Simulation summary

1. Ge(001)-(2×1):H, reaction GeH4(g) + H* → GeH3* + H2(g) (exchange with a surface group; the molecule's Ge atom gives one of its own H atoms to the leaving group, and takes the surface's) at a surface Ge atom, 2.56 nm² cell: transition-state theory on HSE06-D3(BJ)//r2SCAN+rVV10 (remark: not checked against measurements; a lower path may exist) log10 of the rate of crossing the barrier in s⁻¹ (from the gas at 1 Torr, per free site, 300 °C) -11.3, log10 of the rate of crossing the barrier in s⁻¹ (from the gas at 1 Torr, per free site, 400 °C) -8.9, log10 of the rate of crossing the barrier in s⁻¹ (from the gas at 1 Torr, per free site, 500 °C) -7.1, log10 of the rate constant of crossing the barrier in s⁻¹ (from the adsorbed state, 300 °C) -4.6, log10 of the rate constant of crossing the barrier in s⁻¹ (from the adsorbed state, 400 °C) -1.9, log10 of the rate constant of crossing the barrier in s⁻¹ (from the adsorbed state, 500 °C) 0.1
2. zincblende gallium monoarsenide, Pt dopant on a Ga site, net spin 0 μB at charge -1 and 1 μB at charge -2: HSE06 (remark: the spin is unsure; a lower electronic state was found; other motions may carry the capture; the carrier changes its orbital on the way; such barriers missed their lab check, and real ones can be far lower) Marcus capture barrier (hole capture at charge -2) 1.08 eV
3. gas-phase reaction Al(Me-amd)(CH3)2 → Al(Me-amd) + C2H6, Me-amd: N,N'-dimethylacetamidinate: ωB97M(2)//PBE0-D3(BJ) (remark: not checked against measurements) reaction enthalpy at 298 K 178.1 kJ/mol
4. bare Ru(0001), reacted BuSH (split into C4H9S (on Ru) and H (on Ru)), coverage 0.99 per nm²: r2SCAN on r2SCAN+rVV10 geometries (remark: other products may be lower) work function with the adsorbate 3.99 eV
5. aqueous Ge–Ge hydrolysis of the germanium model cluster GeH₂(GeH₃)–GeH₃, 3 further explicit waters, in pure water, direct path with no adduct: ωB97M-V/C-PCM//B3LYP-D4 (remark: this method missed its lab check; no saddle was found, so a constrained structure stands in for it) Gibbs energy of the first transition state relative to the separated reactants (Ge-O forms and Ge-Ge breaks, 25 °C) 192.1 kJ/mol
6. amorphous InGaZnO4, O atom (bonded to 2 Ga and 1 Zn; 3.84 Å from the defect) at an O vacancy holding one H (charge -1; as H on metal; the missing O was bonded to 3 In and 1 Ga; nearest metals In at 1.6 Å, In at 1.8 Å, In at 2.2 Å, Zn at 3.5 Å and Ga at 3.6 Å): HSE06 on r2SCAN geometries (remark: such values missed their lab check; a learned potential made the glass; metals trap two of the electrons, and in HSE06 such forms are almost never as stable as charge +1) quadrupole coupling C_Q of ¹⁷O 6.20 MHz
7. surface step MoOCl₄* + H* ⟶ MoOCl₃* + HCl* on Mo₃Si(110) terminated by Si: rev-vdW-DF2 (remark: this method missed its lab check; the saddle is only one stage's, and another may be higher; DFT didn't follow the whole path) activation barrier from the separately adsorbed reactants 1.03 eV
8. SrPdSn3 (space group I4mm), r2SCAN structure: HSE06 ballistic conductance per area (across the (001) plane) 0.309 ×10¹⁵ S/m², ballistic conductance per area (across the (100) plane) 0.417 ×10¹⁵ S/m², ballistic conductance per area (across the (110) plane) 0.417 ×10¹⁵ S/m², ballistic conductance per area (across the (101) plane) 0.410 ×10¹⁵ S/m², ballistic conductance per area (across the (111) plane) 0.412 ×10¹⁵ S/m²
9. zincblende carborundum, In dopant on a Si site, charge -1, no free-carrier scattering, 1e20 defects/cm³: r2SCAN + T-matrix and Boltzmann transport (remark: this method missed its lab check on dopants that give free carriers; the defect's scattering is probably a little low; may not be converged in the phonon mesh) lattice thermal conductivity at 300 K (with only the defect's force-constant change) 357 W/(m K)
10. elementary step BCl(ads) + H(ads) → HCl(ads) + B(ads) on Mo(321): harmonic transition-state theory on optB88-vdW//rev-vdW-DF2 (remark: the same calculation in rev-vdW-DF2 missed its lab check on barriers; only an estimate, as no saddle converged) log10 of the forward rate constant in s⁻¹ (200 °C, per site at unit coverages) -17.1, log10 of the forward rate constant in s⁻¹ (300 °C, per site at unit coverages) -11.7, log10 of the forward rate constant in s⁻¹ (400 °C, per site at unit coverages) -8.0, log10 of the backward rate constant in s⁻¹ (300 °C, per site at unit coverages) 5.3
11. ruthenium incorporated at one Al lattice site 1.1 Å beneath the Al₃Ti(110) surface (Al-terminated): BEEF-vdW on rescaled rev-vdW-DF2 geometries (remark: the same calculation in rev-vdW-DF2 missed its lab check on pure metals) substitution energy (Ru taken from solid Ru, Al returned to solid Al) -0.04 eV, segregation energy (from the like site 4.0 Å deep, negative if this site is favored) -0.78 eV
12. N on As's site in free-standing monolayer arsenene (buckled honeycomb): HSE06 (remark: depends on the cell's size; such values missed their lab check) transition level above valence band (0/-1) 2.41 eV, transition level below conduction band (0/-1) -0.13 eV, transition level relative to the vacuum level (0/-1) -3.45 eV
13. interstitial H near the interface of Al2O3 on GaN(0001), 2.0 Å into the amorphous Al2O3 from interface 2, the N face, (000-1), of GaN against Al2O3, bonded to 1 O at charge +1, bonded to 2 Al at charge -1, Fermi level at the VBM of GaN, against H2 molecules: r2SCAN (remark: one site in one model; its depth differs with its charge; not checked against measurements) formation energy (charge -1) 2.91 eV
14. H_O in a-InZnO (In:Zn = 2:1), mean over sites, Fermi level at the conduction band minimum, against ½O2 and ½H2: DD-PBE0 (remark: a learned potential made the glass; not checked against measurements) formation energy (charge +1) 2.69 eV
15. unsupported 5-cation-layer Hf₀.₅Zr₀.₅O₂ (110) slab cleaved from the monoclinic P21/c phase, Hf and Zr in alternate planes, bare: r2SCAN+rVV10 (remark: not checked against measurements) polar displacement of the cations relative to the anions in the film's middle (in-plane magnitude) 0.023 Å, polar displacement of the cations relative to the anions in the film's middle (out-of-plane magnitude) 0.004 Å
16. hexagonal tantalum disilicide (space group P6₂22), Na dopant on a Si site, rich limits set by the pure elements or spontaneous vacancies, ignoring other compounds: r2SCAN (remark: not checked against measurements) solution energy (Ta-rich, Na from bulk Na) 2.39 eV, solution energy (Si-rich, Na from bulk Na) 3.08 eV
17. hexagonal barium titanium selenide (space group P6₃/mmc), r2SCAN structure: HSE06 + Boltzmann transport with a constant mean free path (remark: the same calculation in r2SCAN missed its lab check; without dispersion, so weakly bound layers or chains may lie too far apart; its Fermi surface is small, so slight doping could change this greatly; this method found a gap on its coarse mesh, which may be false; so anisotropic that a polycrystal's value can lie far from the mean) ordinary weak-field Hall coefficient at 295 K (negative if electron-like) (field along a) -119 ×10⁻¹⁰ m³/C, ordinary weak-field Hall coefficient at 295 K (negative if electron-like) (field along c) 207 ×10⁻¹⁰ m³/C, ordinary weak-field Hall coefficient at 295 K (negative if electron-like) (averaged over directions) -10.5 ×10⁻¹⁰ m³/C
18. gaseous Zr(NH2)(NMe2), name: amido(dimethylamido)zirconium: ωB97M-V//ωB97X-D3(BJ) (remark: a ground state's spin is unsure; spin-contaminated; not a one-electron transition, so may not be a spectrum's first strong band) change in the cation's energy on relaxing from the neutral's geometry -0.17 eV
19. gas-phase ion-pair formation e⁻ + GeMe2(OMe) → GeMe2⁺ + OCH3⁻ + e⁻: B2GP-PLYP-D3(BJ)//ωB97X-D3(BJ) (remark: not checked against measurements) thermochemical threshold energy at 0 K 9.04 eV
20. gas-phase dissociative ionization e⁻ + Hacnac → CH3NHC(CH2)CHC(O)CH3⁺ (rearranged) + H + 2 e⁻, parent molecule: 4-methylamino-3-penten-2-one: CCSD(T)//ωB97X-D3(BJ) thermochemical threshold energy at 0 K 10.82 eV
21. K atom inserted into amorphous MgSiO₃, charge +1, Fermi level at mid-gap, mean over cells' lowest sites: r2SCAN (remark: not checked against measurements; a learned potential made the glass; the glass settled further in some cells) solution energy (against bulk K) -2.32 eV, solution energy (against a free K atom) -3.17 eV
22. isolated neutral Sc–Kr diatomic system, lowest electronic state found, relative to the separate atoms: scalar-relativistic LDA (remark: not checked against measurements) interaction energy (0.6 Å apart) 757.7 eV, interaction energy (0.7 Å apart) 471.6 eV, interaction energy (0.8 Å apart) 305.1 eV, interaction energy (0.9 Å apart) 198.9 eV, interaction energy (1 Å apart) 131.0 eV, interaction energy (1.1 Å apart) 88.27 eV
23. clean Ge₀.₈₇₅Sn₀.₁₂₅(001)-(2×1) surface of a layer commensurate with the germanium lattice (−1.9% in-plane strain), reaction AsH3(g) → AsH2* + H* (dissociative adsorption) at the two atoms of one dimer (bare Ge and bare Ge), 2.56 nm² cell: rev-vdW-DF2//r2SCAN+rVV10 (remark: not checked against measurements; one random arrangement of the alloy) adsorption energy before reaction (negative if bound) -0.59 eV, reaction energy (from the separated reactants to the product) -1.35 eV
24. gaseous Pt(CO)2(SMe2), name: dicarbonyl(dimethyl sulfide)platinum: ωB97M-V without VV10//ωB97X-D3(BJ) (remark: not checked against measurements) mean static electronic polarizability 17.4 Å³
25. α-MoO₃ (010), clean surface, ligand transfer O* + CCl4 → O-CCl3* + Cl*, which hands Cl to a top Mo atom (originally bonded to 6 O), 1.29 nm² cell: rev-vdW-DF2//r2SCAN+rVV10 (remark: not checked against measurements; the slab may be too thin) adsorption energy before reaction (negative if bound) -0.22 eV, reaction energy (from the separated reactants to the product) 0.49 eV
26. gas-phase dissociative electron attachment e⁻ + AlMe(OtBu) → Al(OtBu) + CH3⁻: r2SCAN-D4//ωB97X-D3(BJ) (remark: not checked against measurements) thermochemical threshold energy at 0 K 1.61 eV
27. Si₃Ge (P-4m2) with a substitutional As concentration of 7.5×10²⁰/cm³ (6.25% of Ge lattice sites), ordered alloy, periodic array of neutral dopants, at the undoped r2SCAN lattice, no spin-orbit coupling: HSE06 on r2SCAN geometries (remark: this method missed its lab check) optical effective mass (undoped host with as many electrons in rigid bands) 0.433 m_e, unscreened plasma energy (undoped host with as many electrons in rigid bands) 1.55 eV
28. the gas-phase reaction YCp2(NEtMe) → YCp2 + NEtMe: ωB97M(2)//PBE0-D3(BJ) (remark: not checked against measurements) bond dissociation enthalpy at 298 K 350.6 kJ/mol
29. amorphous In-Ga-Zn oxide (In:Ga:Zn = 2:1:1), Ga atom (bonded to 4 O at 1.82 to 1.88 Å), defect-free, quenched sample 3: LAK on r2SCAN geometries (remark: such values missed their lab check; a learned potential made the glass) quadrupole coupling C_Q of ⁷¹Ga 17.8 MHz
30. aqueous oxidation of the Si-Si bond of Si(SiH3)2(OH)-SiH3 (a cluster model of silicon) by peracetic acid with HF, 3 further explicit waters, etchant at 1 mol/L, its parts already together, multistep oxidation: LC-ωPBE-D3(BJ)/SMD//B3LYP-D4 (remark: this method missed its lab check) Gibbs energy barrier at 25 °C (largest rise from the reactants or any minimum reached first) 102.0 kJ/mol, log10 of the Eyring rate per bond in s⁻¹ (25 °C, 1 mol/L of preassociated etchant) -5.1
31. cubic indium monophosphide (space group F4̄3m), 30° partial dislocation of Shockley type, Burgers vector 1/6⟨112⟩, line along ⟨110⟩, glide plane (111), core structure: glide set, unreconstructed, dipole array with cores 20 Å apart: r2SCAN (remark: not checked against measurements; the cell has little or no gap, so it may not be converged) shortest In-P bond (at the P core) 2.49 Å, longest In-P bond (at the P core) 2.84 Å
32. clean C54-TiSi₂(001) surface, reaction C3H9Si* + H2O → C3H10OSi + H* at a full inhibitor layer of (dimethylamino)trimethylsilane (bound by SiMe3(NMe2) → SiC3H9* + C2H6N*; 1.3 per nm²), 1.57 nm² cell, gas at 10 Pa: transition-state theory on r2SCAN+rVV10 (remark: this method missed its lab check on layers' densities and losses; a higher saddle may lie on the way; the slab has a lower form) log10 of the net rate per site in s⁻¹, ignoring competing reactions (150 °C) 3.3, log10 of the net rate per site in s⁻¹, ignoring competing reactions (250 °C) 2.8, log10 of the net rate per site in s⁻¹, ignoring competing reactions (350 °C) 2.5, log10 of the net rate per site in s⁻¹, ignoring competing reactions (450 °C) 2.2